DFT results

LDA on r²SCAN+rVV10 geometries run on shorted metal-ferroelectric-metal structure of Pca2_1 Hf0.5Zr0.5O2(001) with Mo(110) as top and bottom electrodes, bcc Mo strained to fit an ordered-alloy film of 8 cation layers, sharp interfaces, single domain, P defined relative to cubic fluorite, additional N incorporated at the top-electrode interface (1/2 per outermost cation) (remark: not checked against measurements; such voltages were far off in lab checks, mostly with the wrong sign) finished: built-in voltage V_bi (top minus bottom electron barrier, D = 0) = -0.02 V
r²SCAN+rVV10 run on shorted metal-ferroelectric-metal structure of Pca2_1 Hf0.5Zr0.5O2(001) with W(110) as top and bottom electrodes, bcc W strained to fit an ordered-alloy film of 8 cation layers, sharp interfaces, single domain, P defined relative to cubic fluorite, additional H incorporated at the top-electrode interface (1/2 per outermost cation) (remark: not checked against measurements; such voltages were far off in lab checks, mostly with the wrong sign) finished: built-in voltage V_bi (top minus bottom electron barrier, D = 0) = 0.04 V
RPBE on r²SCAN+rVV10 geometries run on shorted metal-ferroelectric-metal structure of Pca2_1 Hf0.5Zr0.5O2(111) with Ru(0001) as top and bottom electrodes, 6 cation planes thick, ordered alloy, hcp Ru strained to fit the film, abrupt single-domain model, polarization counted from cubic fluorite, with 1/2 O added for each outermost cation at its top interface (remark: not checked against measurements; such voltages were far off in lab checks, mostly with the wrong sign) finished: built-in voltage V_bi (top minus bottom electron barrier, D = 0) = 0.34 V